Ru diffusion along the coincidence interface between Mo (110) and the Ti-terminated (111) face of TiN, surface cell ratio 14:13, misorientation 0.8°, ε1 = 0.2% and ε2 = -2.7% in TiN; DFT-PBEsol (remark: the same calculation in r2SCAN missed its lab check; an idealized interface); Ru–V pair migration energy along [-111] (Mo sites) 1.30 eV; Ru–V pair migration energy along [1-12] (Mo sites) 1.30 eV